Calculated properties

LAK + Boltzmann transport predicts that Al-terminated CsCl-type RhAl(100) with a flat, clean surface (primitive surface cell) (remark: the same calculation in r2SCAN missed its lab check on pure metals) has a diffuseness 1 - p of electron scattering (share of drift momentum lost, 0 if specular) of 0.038, an added resistivity times thickness per surface of a thick film of 1.64 μΩ cm nm, a diffuseness 1 - p of electron scattering (share of drift momentum lost, 0 if specular) (before relaxation) of 0.039 and an added resistivity times thickness per surface of a thick film (if it were fully diffuse) of 43.25 μΩ cm nm.
PBEsol + Boltzmann transport gives bcc Mo(211) roughened by 0.75 monolayer of its own atoms on random lattice sites (mean of 2 samples, 146 Å² surface cell) (remark: the same calculation in r2SCAN missed its lab check) a diffuseness 1 - p of electron scattering (share of drift momentum lost, 0 if specular) of 0.758, an added resistivity times thickness per surface of a thick film (averaged over current directions) of 8.44 μΩ cm nm, an added resistivity times thickness per surface of a thick film (current along [1-1-1]) of 7.58 μΩ cm nm and an added resistivity times thickness per surface of a thick film (current along [01-1]) of 9.30 μΩ cm nm.
r2SCAN + Boltzmann transport predicts that hcp Ru(10-10) roughened by 0.5 monolayer of its own atoms on random lattice sites and then with 7.6 O atoms per nm², deposited at random and annealed (mean of 2 samples, cut with its top layer 0.78 Å above the next, 92 Å² surface cell) (remark: this method missed its lab check) has a diffuseness 1 - p of electron scattering (share of drift momentum lost, 0 if specular) of 0.830, an added resistivity times thickness per surface of a thick film (averaged over current directions) of 5.61 μΩ cm nm, an added resistivity times thickness per surface of a thick film (current along [1-210]) of 7.69 μΩ cm nm and an added resistivity times thickness per surface of a thick film (current along [0001]) of 3.55 μΩ cm nm.
r2SCAN + Boltzmann transport predicts that Cu-terminated C2/m CuAl(20-1) with a flat, clean surface (cut with its top layer 0.84 Å above the next (Al) layer, primitive surface cell, cell with β = 125°) (remark: this method missed its lab check on pure metals) has a diffuseness 1 - p of electron scattering (share of drift momentum lost, 0 if specular) of 0.686, an added resistivity times thickness per surface of a thick film (averaged over current directions) of 16.36 μΩ cm nm, an added resistivity times thickness per surface of a thick film (current along [010]) of 8.43 μΩ cm nm, an added resistivity times thickness per surface of a thick film (current along [102]) of 24.20 μΩ cm nm, a diffuseness 1 - p of electron scattering (share of drift momentum lost, 0 if specular) (before relaxation) of 0.686 and an added resistivity times thickness per surface of a thick film (if it were fully diffuse) of 23.84 μΩ cm nm.
LAK + Boltzmann transport predicts that C54 TiSi2(001) with 8.3 O atoms per nm², deposited at random and annealed (mean of 2 samples, 157 Å² surface cell, with a the shortest axis and c the longest) (remark: the same calculation in r2SCAN missed its lab check on pure metals; the bare face reconstructs in this cell) has a diffuseness 1 - p of electron scattering (share of drift momentum lost, 0 if specular) of 0.811, an added resistivity times thickness per surface of a thick film (averaged over current directions) of 13.28 μΩ cm nm, an added resistivity times thickness per surface of a thick film (current along [100]) of 14.42 μΩ cm nm and an added resistivity times thickness per surface of a thick film (current along [010]) of 12.11 μΩ cm nm.
r2SCAN + Boltzmann transport gives L12 Al3Li(111) with a flat, clean surface (111 Å² surface cell) (remark: this method missed its lab check on pure metals) a diffuseness 1 - p of electron scattering (share of drift momentum lost, 0 if specular) of 0.685, an added resistivity times thickness per surface of a thick film of 9.92 μΩ cm nm, a diffuseness 1 - p of electron scattering (share of drift momentum lost, 0 if specular) (before relaxation) of 0.683 and an added resistivity times thickness per surface of a thick film (if it were fully diffuse) of 14.48 μΩ cm nm.
r2SCAN + Boltzmann transport predicts that Si-terminated IrSi(001) surface, MnP structure type, atomically flat and clean (cut with its top layer 0.89 Å above the next (Ir) layer, primitive surface cell) (remark: this method missed its lab check on pure metals) has a diffuseness 1 - p of electron scattering (share of drift momentum lost, 0 if specular) of 0.679, an added resistivity times thickness per surface of a thick film (averaged over current directions) of 59.43 μΩ cm nm, an added resistivity times thickness per surface of a thick film (current along [010]) of 0.19 μΩ cm nm, an added resistivity times thickness per surface of a thick film (current along [100]) of 118.85 μΩ cm nm, a diffuseness 1 - p of electron scattering (share of drift momentum lost, 0 if specular) (before relaxation) of 0.513 and an added resistivity times thickness per surface of a thick film (if it were fully diffuse) of 87.47 μΩ cm nm.
LAK + Boltzmann transport gives the (100) surface of body-centered cubic tungsten with 8.1 carbon atoms per square nanometer randomly deposited and then annealed (mean of 2 samples, 161 Å² surface cell) (remark: the same calculation in r2SCAN missed its lab check; the bare face reconstructs in this cell) a diffuseness 1 - p of electron scattering (share of drift momentum lost, 0 if specular) of 0.834 and an added resistivity times thickness per surface of a thick film of 19.12 μΩ cm nm.
PBEsol+SOC + Boltzmann transport gives CsCl-structured IrAl(110) with a thin TiN capping layer made by melt-quenching (layer of 43 atoms per nm², mean of 2 samples, 101 Å² surface cell) (remark: the same calculation in r2SCAN missed its lab check on pure metals; a learned potential made the layer; so thin a layer can crystallize, which makes the result depend on the cell; a wider cell would probably scatter more) a diffuseness 1 - p of electron scattering (share of drift momentum lost, 0 if specular) of 0.365, an added resistivity times thickness per surface of a thick film (averaged over current directions) of 15.84 μΩ cm nm, an added resistivity times thickness per surface of a thick film (current along [001]) of 9.05 μΩ cm nm and an added resistivity times thickness per surface of a thick film (current along [1-10]) of 22.44 μΩ cm nm.
LAK + Boltzmann transport predicts that face-centred cubic iridium (111) surface beneath a thin melt-quenched tantalum layer (layer of 26 atoms per nm², mean of 2 samples, 102 Å² surface cell) (remark: the same calculation in r2SCAN missed its lab check; a learned potential made the layer; so thin a layer can crystallize, which makes the result depend on the cell) has a diffuseness 1 - p of electron scattering (share of drift momentum lost, 0 if specular) of 0.721 and an added resistivity times thickness per surface of a thick film of 4.27 μΩ cm nm.
r2SCAN + Boltzmann transport predicts that hexagonal close-packed ruthenium (10-11) with a thin melt-quenched RuO<sub>2</sub> cap layer (layer of 43 atoms per nm², mean of 2 samples, cut with its top layer 0.34 Å above the next, 105 Å² surface cell) (remark: this method missed its lab check; a learned potential made the layer) has a diffuseness 1 - p of electron scattering (share of drift momentum lost, 0 if specular) of 0.864, an added resistivity times thickness per surface of a thick film (averaged over current directions) of 7.79 μΩ cm nm, an added resistivity times thickness per surface of a thick film (current along [1-210]) of 7.57 μΩ cm nm and an added resistivity times thickness per surface of a thick film (current along [10-1-2]) of 8.00 μΩ cm nm.
LAK + Boltzmann transport gives C49 ZrSi2(001) with a flat, clean surface (primitive surface cell) (remark: the same calculation in r2SCAN missed its lab check on pure metals) a diffuseness 1 - p of electron scattering (share of drift momentum lost, 0 if specular) of 0.313, an added resistivity times thickness per surface of a thick film (averaged over current directions) of 22.06 μΩ cm nm, an added resistivity times thickness per surface of a thick film (current along [100]) of 26.28 μΩ cm nm, an added resistivity times thickness per surface of a thick film (current along [010]) of 17.82 μΩ cm nm, a diffuseness 1 - p of electron scattering (share of drift momentum lost, 0 if specular) (before relaxation) of 0.301 and an added resistivity times thickness per surface of a thick film (if it were fully diffuse) of 70.51 μΩ cm nm.